Computed values

CaIrGa3Al (space group Pmma) by r²SCAN → calculated E_gap with SO coupling 0.00 eV
Ba6Cu2Sn7 (space group C2/m) by r²SCAN → total DOS at the Fermi energy calculated with SOC 0.60 per eV per atom
Hf4SbAs2P (space group P-6m2) by r²SCAN → occupation n_5d per Hf atom 3.1, occupation n_5s per Sb atom 1.5, band center ε_5s − EF of occupied Sb states -10.29 eV, occupation n_5p per Sb atom 3.6, band center ε_5p − EF of occupied Sb states -3.50 eV, occupation n_4s per As atom 1.4
Y3RhIn2Al3 (space group P-62m) by r²SCAN → volume-specific absorption cross-section σ_abs/V of a small sphere in H₂O (400–700 nm) 14 μm²/μm³, volume-specific absorption cross-section σ_abs/V of a small sphere in H₂O (700–1350 nm) 5.8 μm²/μm³
BaRh2GaP (space group I4mm) by r²SCAN → principal EFG component Vzz at the Ga site 2.00 ×10²¹ V/m², EFG asymmetry parameter η at the Ga site 0.00, magnitude of CQ(Ga) 8.27 MHz, position of the highest-frequency peak in the gallium NQR spectrum 4.13 MHz, principal EFG component Vzz at the P site -0.24 ×10²¹ V/m², EFG asymmetry parameter η at the P site 0.00
CaLaO2I (space group P21/m) by r2SCAN+rVV10 → principal EFG component Vzz at the Ca site 5.43 ×10²¹ V/m², EFG asymmetry parameter η at the Ca site 0.19, magnitude of CQ(Ca) 5.36 MHz, position of the highest-frequency peak in the calcium NQR spectrum 1.14 MHz, principal EFG component Vzz at the La site 13.0 ×10²¹ V/m², EFG asymmetry parameter η at the La site 0.02
BaHfZn4 (space group P6/mmm) by r²SCAN → total DOS at the Fermi energy calculated with SOC 0.56 per eV per atom
Zr2MoGa (space group P4/mmm) by r²SCAN → occupation n_4d per Zr atom 3.0, band center ε_4d − EF of occupied Zr states -1.73 eV, occupation n_4d per Mo atom 5.4, band center ε_4d − EF of occupied Mo states -1.41 eV, occupation n_4s per Ga atom 1.1, band center ε_4s − EF of occupied Ga states -6.72 eV